Computed values

Crystal; Space group; System; Theory; Result; expt.
V2Ca4O7; Cmce; -; PBE+U; "lattice constant a 13.09 Å; lattice constant b 5.315 Å; lattice constant c 9.809 Å"; -
SnSSe; R3m; -; optB88-vdW; "density of states within about 0.2 eV of the Fermi level 0.408 states/eV per atom; mean Fermi velocity 5.420 10⁵ m/s"; -
Li2TaNbO6; C2; -; PBEsol; mean electron effective mass 1.67 m_e; -
ScSi2TaO8; I-4m2; -; MACE-MPA-0 (machine-learned potential); bulk modulus 206 GPa; -
RuSi2; Fm-3m; -; LAK; "density of states within about 0.2 eV of the Fermi level 0.693 states/eV per atom; mean Fermi velocity 6.056 10⁵ m/s"; -
PbSrHf2O6; Pmm2; +2.25% shear strain between [010] and [100]; PBE; computed band gap 3.3 eV; -
NiBr2; R-3m; biaxially strained by +2.4% in the (0001) plane, cell otherwise fixed; LDA; largest spin moment on one atom 1.343 μB; unstrained NiBr2 (CdCl2 type, R-3m): ordered moment = 2 μB (for Ni)
WMo2; P-3m1; +0.5% biaxial strain in the (0001) plane; LDA; "density of states within about 0.2 eV of the Fermi level 0.575 states/eV per atom; mean Fermi velocity 7.549 10⁵ m/s; energy relative to the unstrained cell 1.025 meV/atom; mean in-plane stress, positive in tension 2.234 GPa"; -